HSE06 ΔSCF on r²SCAN+rVV10 geometries predicts that an Al atom (bonded to 3 C, and to O of the surface) of intact adsorbed AlEt3 on bare (-111) surface of monoclinic ZrO2 (at a coverage of 0.75/nm²) (remark: not checked against measurements) has a core-level Al 2p3/2 binding-energy shift (relative to Al bonded to 3 C in gaseous AlEt3) of -1.76 eV.

optB88-vdW//rev-vdW-DF2 gives the surface reaction HCHO_ads → CH2_ads + O_ads on Ru(0001) with 2.9 × 10¹⁴ cm⁻² of preadsorbed CH2CHCH2 (surface cell area 1.02 nm²) (remark: the same calculation in rev-vdW-DF2 missed its lab check on clean surfaces' barriers) an activation barrier from the adsorbed reactant of 0.72 eV, a reverse activation barrier from the separately adsorbed products of 1.76 eV and an energy of the transition state less that on the clean surface, both relative to the gas of -0.12 eV.

rev-vdW-DF2 gives Si/Ti-terminated TiSi(210) with one outermost Si atom replaced by H (axes b < c < a, H sits at the side of the vacancy, whose formation is included) (remark: this method missed its lab check on pure metals) a substitution energy (H taken from gaseous ½ H2, Si returned to solid Si) of 1.62 eV and a segregation energy (from the like site 5.0 Å deep, negative if this site is favored) of -0.22 eV.

DFT-r2SCAN gives an Au atom dissolved interstitially in amorphous HfSiO4 (Fermi energy at midgap) (remark: not checked against measurements; a learned potential made the glass) a most stable charge state of 1 e.

RPBE on rescaled PBEsol geometries gives the open step along [11-2] on the Ti-ended (111) surface of TiN (space group Fm-3m) (unreconstructed, one layer high, from the vicinal (243) surface with terraces 8.9 Å wide, lowest-energy edge termination in PBEsol at midway chemical potentials, whose least coordinated atom is Ti with 3 neighbours, with 1 more N atom per period than the crystal and its terraces would have) (remark: such dipoles came out smaller than the few measured ones) a step dipole moment per period (positive if it lowers the work function) of 0.890 D.

DFT-HSE06 predicts that the vacancy–hafnium complex (VO–HfLa) in hexagonal La2O3 (space group #164) (charge -3, spin 1, on the O site with 4 La at a mean 2.39 Å, about Cs symmetry, nucleus: La with 6 O at 2.40 to 3.03 Å, 3.69 Å from the atom with the most spin, mean of 2 alike) (remark: hardly checked against measurements for such a metal; the ground state is unsure; the orbital term is left out, and may be large; the isotropic part lacks core polarization) has a principal ¹³⁹La hyperfine value (smallest in size) of 84.9 MHz, a principal ¹³⁹La hyperfine value (middle in size) of 96.4 MHz and a principal ¹³⁹La hyperfine value (largest in size) of 119 MHz.

harmonic transition-state theory on RPBE//rev-vdW-DF2 gives the reaction CH2CCH2O* → CH2CCH2* + O* on Co(0001) (remark: the program warned about an electronic state) a log10 of the backward rate constant in s⁻¹ (300 °C, per site at unit coverages) of 3.3.

HISS gives O vacancy with added N near the amorphous HfO2/amorphous SiO2 interface (in the amorphous SiO2, 0.8 Å away from interface 1) (remark: one site in one model; not checked against measurements) a binding energy (positive if bound) relative to a free N atom (charge +1 before and after) of 3.97 eV, a binding energy (positive if bound) relative to a free N atom (charge 0 before and after) of 5.04 eV, a binding energy (positive if bound) relative to a free N atom (Fermi level at mid-gap of amorphous HfO2) of 5.89 eV and a binding energy (positive if bound) relative to a free N atom (Fermi level at the CBM of amorphous HfO2) of 9.07 eV.